crystal & symmetry & case & theory & surface energy per unit area [J/m^2] \\
\hline
PtCuIn4 & P4/mmm & (100) surface, ending in half a plane of CuIn2 over PtIn2 & r²SCAN & 0.95 \\
IrSbSe$_{4}$ & C2/m & (100) surface, top layer Se, then Se and IrSb & r2SCAN+rVV10 & 0.16 \\
SrNi(SeO$_{4}$)$_{2}$ & R$\bar{3}$ & (10$\bar{1}$4) surface, top layer O, then O and O & r2SCAN+U & 0.34 \\
Ba$_{8}$Al$_{10}$O$_{5}$(BO$_{3}$)$_{12}$ & P$\bar{1}$ & (001) surface, top layer 2 Ba, then O$_{6}$B & r²SCAN & 0.63 \\
La$_{3}$Ga & Pm$\bar{3}$m & (111) surface, top layer La$_{3}$Ga, then La$_{3}$Ga & r²SCAN & 0.76 \\
monoclinic monocalcium gallate & - & (001) surface, top layer 2 O, then O, O, Ga, Ga, CaGa and Ga & r²SCAN & 1.47 \\
LuPd$_{2}$Si$_{2}$ & I4/mmm & (103) surface, top layer Pd, then Si & r²SCAN & 1.39 \\
SrZrF6 & Cmme & (110) surface, ending in F over F and F & r²SCAN & 0.46 \\
A15 V$_{3}$Pt & Pm$\bar{3}$n & (100) surface, top layer half a layer of V, then V$_{2}$Pt & r²SCAN & 2.85 \\
Y2SiO4(CO3) & P-1 & (010) surface, ending in O (out of OC) over C (out of OC) and O & r²SCAN & 1.12 \\
CaMoO$_{3}$ & P2$_{1}$/c & (010) surface, top layer 2 O, then O & r2SCAN+U & 1.42 \\
damiaoite (PtIn$_{2}$) & - & (110) surface, top layer PtIn$_{2}$, then PtIn$_{2}$ & r²SCAN & 0.97 \\
La$_{2}$NiGa$_{10}$ & I4/mmm & (116) surface, top layer Ga, then 3 Ga & r²SCAN & 0.91 \\
strontium monofluorophosphate & P2$_{1}$/c & (001) surface, top layer O, then OF & r²SCAN & 0.38 \\
disilver dimolybdate & P$\bar{1}$ & (010) surface, top layer 2 O, then O & r²SCAN & 0.39 \\
MnCoP & Pnma & (100) surface, top layer Mn, then Co & r²SCAN & 1.97 \\
Na2Mg2NiH6 & Pnma & (101) surface, ending in Na over NaH2 & r²SCAN & 0.48 \\
Ti$_{2}$In$_{2}$N & R$\bar{3}$m & (0001) surface, top layer In, then Ti & r²SCAN & 0.80 \\
Ca$_{2}$NiSn$_{2}$ & C2/m & (001) surface, top layer Ca, then Sn & r²SCAN & 0.77 \\
Zn3Ta2O8 & C2/c & (001) surface, ending in half a plane of Zn over 2 O & r²SCAN & 1.02 \\
BaInP & Pnma & (101) surface, ending in Ba (out of BaP) over P (out of BaP) and Ba & r2SCAN+rVV10 & 0.75 \\
Au$_{3}$SnSb$_{2}$ & I4/mmm & (110) surface, top layer Au$_{3}$SnSb$_{2}$, then Au$_{3}$SnSb$_{2}$ & r²SCAN & 0.48 \\
MnAsS & Pmn2$_{1}$ & (110) surface, top layer AsS, then Mn & r²SCAN & 0.47 \\
krauskopfite (BaSi$_{2}$O$_{4}$(OH)$_{2}$·2H$_{2}$O) & - & (010) surface, top layer H (out of O$_{2}$H), then H, OH, O, H, SiOH, 2 O (out of O$_{2}$H) and BaO & r²SCAN & 0.32 \\